First-principles data

r2SCAN predicts that a Hᵢ[0] center in intermetallic Ca₃Mg₂Ag (C2/m, monoclinic) (36-site supercell) has a D(E) averaged from about 0.4 eV below to about 0.4 eV above EF of 0.696 states/eV per atom. r2SCAN predicts that Bi substituting for Sn in Ba4CaAl5Sn (P-6m2) (1 in 4) has a D(E) averaged from about 0.4 eV below to about 0.4 eV above EF of 0.290 states/eV per atom. PBEsol gives an In_Ni center in zirconium nickel silicide (ZrNi₂Si₂) (I4/mmm, tetragonal) (1 of 10 replaced) a D(E) averaged from about 0.4 eV below to about 0.4 eV above EF of 0.483 states/eV per atom. r2SCAN gives a v_Sr[0] center in intermetallic SrAuZn₂Sn (I4mm, tetragonal) (25-site supercell) a D(E) averaged from about 0.4 eV below to about 0.4 eV above EF of 0.378 states/eV per atom. r2SCAN predicts that magnesium titanium carbide (MgTi₂C) (R-3m, rhombohedral) has a D(E) averaged from about 0.4 eV below to about 0.4 eV above EF of 0.532 states/eV per atom. vdW-DF-cx gives lanthanum yttrium phosphide (LaYP₂) (P4/mmm, tetragonal) a D(E) averaged from about 0.4 eV below to about 0.4 eV above EF of 0.154 states/eV per atom. PBEsol gives a Sc_Ir center (13-fold site) in iridium silicide (Ir₃Si) (I4/mcm, tetragonal) (1 of 24 replaced) a D(E) averaged from about 0.4 eV below to about 0.4 eV above EF of 0.587 states/eV per atom. SG4 gives ordered Hf₀.₂₅Zr₀.₇₅RhCuZn (I222, orthorhombic) a D(E) averaged from about 0.4 eV below to about 0.4 eV above EF of 0.598 states/eV per atom. HSE06 predicts that a v_N[0] center in NbO-type MoN (24-site supercell) has a D(E) averaged from about 0.4 eV below to about 0.4 eV above EF of 0.330 states/eV per atom. r2SCAN predicts that Cl substituting for Se (next to 3 Pd) in PtPd2Te4Se2 (Cm) (1 in 6) (remark: doubtful: the average over energy may be far from the value at the Fermi level itself, and can even change the other way) has a D(E) averaged from about 0.4 eV below to about 0.4 eV above EF of 0.377 states/eV per atom. r2SCAN gives a neutral Ta-on-Mo antisite (next to 4 Mo and 4 Ta) in Ta5Mo3 (Pmm2) (32-atom cell) a D(E) averaged from about 0.4 eV below to about 0.4 eV above EF of 0.912 states/eV per atom. mBEEF predicts that a Ti_V[0] center (site 2 of 2) in titanium tantalum vanadium oxide (TiTaV₂O₆) (R3, rhombohedral) (40-site supercell) (remark: doubtful) has a D(E) averaged from about 0.4 eV below to about 0.4 eV above EF of 0.269 states/eV per atom, a spin polarization P close to the Fermi level of -52.88 %, a net magnetic moment of the simulation cell (spin only) of 15 Bohr magnetons and a largest on-site spin moment of 2.501 Bohr magnetons. r2SCAN gives a Pt_Ni center (site 1 of 3) in intermetallic Co₄Ni₃Cu₃ (P3m1, trigonal) (16.7% Pt substitution) a D(E) averaged from about 0.4 eV below to about 0.4 eV above EF of 0.805 states/eV per atom, a spin polarization P close to the Fermi level of -62.91 %, a net magnetic moment of the simulation cell (spin only) of 17.61 Bohr magnetons and a largest on-site spin moment of 1.987 Bohr magnetons. PBEsol gives a neutral Al-on-Pt antisite in CoPt2Al4 (R-3m) (28-atom cell) a D(E) averaged from about 0.4 eV below to about 0.4 eV above EF of 0.353 states/eV per atom. r²SCAN+SOC predicts that Ca3Au2Zn9 (C2/m) has a D(E) averaged from about 0.4 eV below to about 0.4 eV above EF of 0.366 states/eV per atom. HSE06 predicts that a Pt_Pd center (next to 10 Cu and 2 Pd) in intermetallic Pd₅Cu₇ (C2/m, monoclinic) (20% Pt substitution) has a D(E) averaged from about 0.4 eV below to about 0.4 eV above EF of 0.256 states/eV per atom. r2SCAN gives a Cd_Si center (12-fold site) in C49 TiSi₂ (Cmcm, orthorhombic) (1 of 20 replaced) a D(E) averaged from about 0.4 eV below to about 0.4 eV above EF of 0.279 states/eV per atom. BEEF-vdW predicts that a Hᵢ[0] center in intermetallic Ta₂V₃Sn (P6₃/mmc, hexagonal) (36-site supercell) has a D(E) averaged from about 0.4 eV below to about 0.4 eV above EF of 1.062 states/eV per atom. BEEF-vdW predicts that an Al_B[0] center in ruthenium aluminum boride (Ru₄Al₃B₂) (P4/mmm, tetragonal) (36-site supercell) has a D(E) averaged from about 0.4 eV below to about 0.4 eV above EF of 0.297 states/eV per atom. HSE12s gives intermetallic MoPt₃Ni₃ (P6₃/m, hexagonal) a D(E) averaged from about 0.4 eV below to about 0.4 eV above EF of 0.541 states/eV per atom. r2SCAN gives a Ga_Ge center (next to 6 Ni and 3 Pd) in palladium nickel germanide (PdNiGe) (P31m, trigonal) (1 of 9 replaced) a D(E) averaged from about 0.4 eV below to about 0.4 eV above EF of 0.350 states/eV per atom. r2SCAN predicts that a Mn_Si center in D88 Zr₅Si₃ (1 of 12 replaced) has a D(E) averaged from about 0.4 eV below to about 0.4 eV above EF of 0.572 states/eV per atom, a spin polarization P close to the Fermi level of -0.22 %, a net magnetic moment of the simulation cell (spin only) of 3.773 Bohr magnetons and a largest on-site spin moment of 3.701 Bohr magnetons. r2SCAN gives titanium chromium nitride (TiCrN₂) (P-3m1, trigonal) (remark: not the ground state) a D(E) averaged from about 0.4 eV below to about 0.4 eV above EF of 0.277 states/eV per atom, a spin polarization P close to the Fermi level of -6.75 % and a largest on-site spin moment of 2.643 Bohr magnetons. r2SCAN predicts that zirconium niobium titanium germanide (ZrNb₃Ti₂Ge₄) (Amm2, orthorhombic) has a D(E) averaged from about 0.4 eV below to about 0.4 eV above EF of 0.401 states/eV per atom and a mixing energy relative to Zr₂TiGe₂ and Nb₂TiGe₂ in the P4/mbm structure of -0.086 meV per atom. HSE06 gives a W_Nb center in NbAsTe (C2/m, monoclinic) (1 of 10 replaced) a D(E) averaged from about 0.4 eV below to about 0.4 eV above EF of 0.446 states/eV per atom. r²SCAN+rVV10 predicts that a neutral Cr-on-Mg antisite (next to 1 Cr, 1 Ga and 10 Mg) in Mg14CrGa (P-6m2) (32-atom cell) has a D(E) averaged from about 0.4 eV below to about 0.4 eV above EF of 0.359 states/eV per atom, a spin polarization P close to the Fermi level of -6.24 %, a net magnetic moment of the simulation cell (spin only) of 12.59 Bohr magnetons and a largest on-site spin moment of 4.217 Bohr magnetons. r²SCAN+rVV10 gives a neutral Fe vacancy in CaFeSn3 (I4mm) (25-atom cell) a D(E) averaged from about 0.4 eV below to about 0.4 eV above EF of 0.594 states/eV per atom, a spin polarization P close to the Fermi level of -37.86 %, a net magnetic moment of the simulation cell (spin only) of 7.459 Bohr magnetons and a largest on-site spin moment of 2.391 Bohr magnetons. vdW-DF3-opt1 gives TiMoSi₂C₄ (P3m1, trigonal) a D(E) averaged from about 0.4 eV below to about 0.4 eV above EF of 0.357 states/eV per atom. PBEsol gives a Mn_Mg center in intermetallic MgY₃Zn₄ (R-3m, rhombohedral) (1 of 4 replaced) a D(E) averaged from about 0.4 eV below to about 0.4 eV above EF of 0.682 states/eV per atom, a spin polarization P close to the Fermi level of -4.64 %, a net magnetic moment of the simulation cell (spin only) of 4.068 Bohr magnetons and a largest on-site spin moment of 4.022 Bohr magnetons. PBEsol predicts that a Cu_Pd center (13-fold site) in palladium boride (Pd₃B) (Pnma, orthorhombic) (1 of 24 replaced) has a D(E) averaged from about 0.4 eV below to about 0.4 eV above EF of 0.383 states/eV per atom. PBEsol+SOC predicts that delta-WN has a D(E) averaged from about 0.4 eV below to about 0.4 eV above EF of 0.529 states/eV per atom. LDA gives a W_Mo[0] center (next to 6 Mo and 2 W) in intermetallic WMo₈ (I4/mmm, tetragonal) (27-site supercell) a D(E) averaged from about 0.4 eV below to about 0.4 eV above EF of 0.644 states/eV per atom.